Simulation summary

antipolar Pbca phase of HfO2 with 12.5% Ce substitution on the cation sublattice, on a (001) polar-phase template at +2% epitaxial strain, in its own energetically favored orientation, one Hf28Ce4O64 quasirandom configuration by r²SCAN+rVV10 -> mean qB(Ce) 2.41 e, mean qB(Hf) 2.73 e, mean qB(O) -1.35 e
antipolar Pbca phase of ZrO2 with 12.5% Ce substitution on the cation sublattice, on a (111) polar-phase template at -2% epitaxial strain, in its own energetically favored orientation, one Zr28Ce4O64 quasirandom configuration by r²SCAN+rVV10 -> mean qB(Ce) 2.41 e, mean qB(Zr) 2.69 e, mean qB(O) -1.33 e